the barium gallium silicide Ba2Ga3Si in P6/mmm (-3% biaxial strain in the (11-20) plane) was studied in HISS, where its calculated VBM–CBM gap equals 0.00 eV.

As measured, unstrained Sb2Se3 (Pnma) has a band gap of 1.2 eV (300 K). orthorhombic Sb2Se3 in Pnma (-3% biaxial strain in the (010) plane, other dimensions held) was studied in evGW0@r²SCAN, where its calculated VBM–CBM gap equals 1.27 eV.

Within DFT-r2SCAN, the aluminum indium nitride Al3InN4 in P-43m is found to have a calculated VBM–CBM gap of 3.01 eV.

Within DFT-HSE06, K2HgBr3Cl in Cm is found to have a calculated VBM–CBM gap of 3.16 eV.